Computed values

formula, functional, remark, result
"hexagonal Nb₂AlC(0001) on a bcc niobium(110) substrate, lattice match 3", r2SCAN+rVV10, -, work of interfacial separation 5.14 J/m²; shortest distance across the interface 2.84 Å; junction contact potential 0.0743 eV
"body-centered tetragonal indium(101) on an orthorhombic niobium monoboride (001) substrate, lattice match 4", r2SCAN+rVV10, -, work of interfacial separation 2.48 J/m²; shortest distance across the interface 2.39 Å; junction contact potential 0.551 eV
monolayer ZrSe3 on Co(0001), r2SCAN+rVV10, the sheet didn't stay whole, unrelaxed interfacial cleavage energy 1.89 J/m²; sheet-to-surface distance 2.21 Å; work function Φ of the contact 4.96 eV; ΔE_vac on adding the sheet 0.130 eV
L12 ScRh₃(100) on a cubic titanium carbide (100) substrate, r2SCAN+rVV10, -, work of interfacial separation 3.56 J/m²; shortest distance across the interface 2.05 Å; junction contact potential 0.349 eV
Im-3m Ta(110) on Pnma MoO3(100), r2SCAN+rVV10 with HSE06 band edges, this method failed a lab check: a barrier's change between two metals on one substrate, n-type Schottky barrier 0.174 eV; p-type Schottky barrier 3.03 eV
monoclinic zirconium triselenide (001) on an orthorhombic barium metasilicate (001) substrate, r2SCAN+rVV10, -, work of interfacial separation 0.309 J/m²; shortest distance across the interface 2.99 Å; interface dipole barrier 0.380 eV
"rhombohedral diyttrium carbide (0001) on a fcc copper(100) substrate, lattice match 2", r2SCAN+rVV10, -, work of interfacial separation 2.91 J/m²; shortest distance across the interface 2.71 Å; junction contact potential -0.447 eV
"defect chalcopyrite zinc aluminum telluride (100) on a monoclinic gallium oxide (100) substrate, lattice match 2", r2SCAN+rVV10, -, work of interfacial separation 0.187 J/m²; shortest distance across the interface 3.16 Å; interface dipole barrier -0.340 eV